Simulation summary

[DFT-r2SCAN] Au substituted at the Ru position in non-crystalline Ru70Ta30, averaged over the different sites (remark: not checked against measurements; a learned potential made the glass; only 2 sites gave a value; sites were chosen for an easy hop of the host's atom): binding energy to a neighbouring Ru vacancy (positive if they attract) = 0.28 eV, barrier to hop into a neighbouring Ru vacancy = 0.20 eV
[PBEsol on r2SCAN geometries] Pd on Ru's site in amorphous Ru46W28N26, mean over sites (remark: not checked against measurements; a learned potential made the glass; only 1 site gave a value; sites were chosen for an easy hop of the host's atom): binding energy to a neighbouring Ru vacancy (positive if they attract) = 0.42 eV
[DFT-r2SCAN] Be substituted at the Ru position in non-crystalline Ru50Ta50, averaged over the different sites (remark: not checked against measurements; a learned potential made the glass; only 2 sites gave a value; sites were chosen for an easy hop of the host's atom): binding energy to a neighbouring Ru vacancy (positive if they attract) = -0.54 eV, barrier to hop into a neighbouring Ru vacancy = 0.63 eV
[DFT-r2SCAN] Be on Ru's site in amorphous Ru72B28, mean over sites (remark: not checked against measurements; a learned potential made the glass; sites were chosen for an easy hop of the host's atom): binding energy to a neighbouring Ru vacancy (positive if they attract) = -0.18 eV, barrier to hop into a neighbouring Ru vacancy = 0.50 eV
[RPBE on r2SCAN geometries] Zn substituted at the Ru position in non-crystalline Ru70Ta30, averaged over the different sites (remark: not checked against measurements; a learned potential made the glass; sites were chosen for an easy hop of the host's atom): binding energy to a neighbouring Ru vacancy (positive if they attract) = 0.22 eV, barrier to hop into a neighbouring Ru vacancy = 0.14 eV
[PBEsol on r2SCAN geometries] La substituted at the Ru position in non-crystalline Ru50Zr50, averaged over the different sites (remark: not checked against measurements; a learned potential made the glass; some hops differ from the host atom's; only 2 sites gave a value; sites were chosen for an easy hop of the host's atom): binding energy to a neighbouring Ru vacancy (positive if they attract) = 0.48 eV
[DFT-r2SCAN] Y substituted at the Ru position in non-crystalline Ru80P20, averaged over the different sites (remark: not checked against measurements; a learned potential made the glass; only 1 site gave a value; sites were chosen for an easy hop of the host's atom): binding energy to a neighbouring Ru vacancy (positive if they attract) = 0.50 eV, barrier to hop into a neighbouring Ru vacancy = 0.66 eV